Q: What does optB88-vdW give for a neutral S vacancy in Pt3S4Te2 (C2/m) (27-atom cell)?
A: The theoretical E$_{gap}$ (HOMO-LUMO) is 0.000 eV.